RhAl (CsCl prototype), Σ3 (112)[1-10] symmetric tilt grain boundary, Ni on Al site, solute at the Al site with the most free volume, 1 atom per 0.87 nm² by r²SCAN (remark: not checked against measurements) → segregation energy from a substitutional site in bulk RhAl (negative if bound) 0.55 eV